Computed values

Crystal	System	Theory	Remark	Result
C-doped NiSi(101)/Si(111) interface (C on Si site)	1.95·10¹⁴ at./cm²	r2SCAN	another sort of site lies lower; a lone dopant may differ; an idealized interface; this method failed its lab check	energy relative to the main interface site (in place of Ni, in the second atomic layer of NiSi) -0.24 eV; energy relative to the main interface site (in place of Si, in the interior of NiSi) 2.36 eV; energy relative to the main interface site (in place of Ni, in the interior of NiSi) 1.13 eV
Sn-on-Ge or Sn-on-Si substitutional defect at the interface of SiO2 on (001) Si0.75Ge0.25	1.66·10¹⁴ at./cm²	r2SCAN	energies inside the oxide are probably several eV too high; an idealized interface; this method failed its lab check	energy relative to the main interface site (in place of Si, in the interior of SiO2) 4.41 eV; energy relative to the main interface site (in place of O, in the interior of SiO2) 2.43 eV
Se incorporated on Ge or Si sites at the boundary between the Si0.75Ge0.25 layer and the underlying Si(001)	1.69·10¹⁴ at./cm²	r2SCAN	the alloy is an ordered stand-in	energy relative to the main interface site (in place of Si, in the interior of Si) 0.05 eV; energy relative to the main interface site (in place of Si, in the sixth atomic layer of Si) 0.05 eV; energy relative to the main interface site (in place of Si, in the third atomic layer of Si) 0.04 eV; energy relative to the main interface site (in place of Si, in the second atomic layer of Si) 0.04 eV; energy relative to the main interface site (in place of Si, in the first atomic layer of Si) 0.09 eV; energy relative to the main interface site (in place of Si, in the first atomic layer of Si0.75Ge0.25) 0.05 eV
Sn substituting for Si at the NiSi(001)/Si(001) interface	1.12·10¹⁴ at./cm²	r2SCAN	the contact is strongly strained; an idealized interface; this method failed its lab check	energy relative to the main interface site (in place of Si, in the interior of NiSi) 1.19 eV
interstitial H at the In0.5Ga0.5As/InP(001) interface	1.43·10¹⁴ at./cm²	HSE06	-	energy relative to the main interface site (as an interstitial, in the interior of InP) 0.00 eV; energy relative to the main interface site (as an interstitial, in the interface) 0.00 eV; energy relative to the main interface site (as an interstitial, in the interior of In0.5Ga0.5As) -0.04 eV
interstitial Cu at the Ge/Si0.25Ge0.75(001) interface	1.59·10¹⁴ at./cm²	HSE06	another sort of site lies lower; the alloy is an ordered stand-in	energy relative to the main interface site (as an interstitial, in the interior of Si0.25Ge0.75) -0.01 eV; energy relative to the main interface site (as an interstitial, in the interface) 0.00 eV; energy relative to the main interface site (in place of Ge, in the second atomic layer of Ge) -0.02 eV; energy relative to the main interface site (as an interstitial, in the interior of Ge) 0.10 eV
indium replacing germanium or silicon at the interface of PtSi(110) on Si0.5Ge0.5(111)	1.25·10¹⁴ at./cm²	HSE06	an idealized interface; the same calculation in r2SCAN failed its lab check	energy relative to the main interface site (in place of Si, in the interior of Si0.5Ge0.5) 1.25 eV; energy relative to the main interface site (in place of Si, in the third atomic layer of Si0.5Ge0.5) 0.96 eV; energy relative to the main interface site (as an interstitial, in the interface) -0.22 eV; energy relative to the main interface site (in place of Si, in the third atomic layer of PtSi) -0.05 eV; energy relative to the main interface site (in place of Si, in the interior of PtSi) 0.24 eV
substitutional Zr on the Ni site at the NiSi0.5Ge0.5(010)/Si0.5Ge0.5(001) interface	1.62·10¹⁴ at./cm²	HSE06	another sort of site lies lower; a lone dopant may differ; an idealized interface; the same calculation in r2SCAN failed its lab check	energy relative to the main interface site (in place of Ni, in the second atomic layer of NiSi0.5Ge0.5) 0.00 eV; energy relative to the main interface site (in place of Si, in the third atomic layer of NiSi0.5Ge0.5) -0.15 eV; energy relative to the main interface site (in place of Ni, in the interior of NiSi0.5Ge0.5) 1.41 eV
hydrogen interstitial at the NiSi(100)/Si(111) interface	1.3·10¹⁴ at./cm²	HSE06	the contact is strongly strained; an idealized interface; the same calculation in r2SCAN failed its lab check	energy relative to the main interface site (as an interstitial, in the interior of Si) 1.44 eV; energy relative to the main interface site (as an interstitial, in the interface) 0.00 eV; energy relative to the main interface site (in place of Si, in the second atomic layer of Si) 0.04 eV; energy relative to the main interface site (as an interstitial, in the interior of NiSi) 0.56 eV
interstitial sodium at the interface of germanium grown on (111)-oriented silicon	1.95·10¹⁴ at./cm²	r2SCAN	-	energy relative to the main interface site (as an interstitial, in the interior of Si) 0.22 eV; energy relative to the main interface site (as an interstitial, in the interface) 0.00 eV; energy relative to the main interface site (as an interstitial, in the interior of Ge) 0.06 eV
In-doped TiSi(101)/Si(001) interface (In on Si site)	1.69·10¹⁴ at./cm²	r2SCAN	an idealized interface; this method failed its lab check	energy relative to the main interface site (in place of Si, in the interior of Si) 1.04 eV; energy relative to the main interface site (in place of Si, in the seventh atomic layer of Si) 1.00 eV; energy relative to the main interface site (in place of Si, in the third atomic layer of Si) 0.76 eV; energy relative to the main interface site (in place of Si, in the second atomic layer of Si) 0.39 eV; energy relative to the main interface site (in place of Si, in the first atomic layer of Si) 0.09 eV; energy relative to the main interface site (in place of Si, in the first atomic layer of TiSi) 0.00 eV
Tl substituting for Ge or Si at the Si/Si0.75Ge0.25(001) interface	1.66·10¹⁴ at./cm²	r2SCAN	the alloy is an ordered stand-in	energy relative to the main interface site (in place of Si, in the first atomic layer of Si0.75Ge0.25) 0.06 eV; energy relative to the main interface site (in place of Si, in the interior of Si) 0.13 eV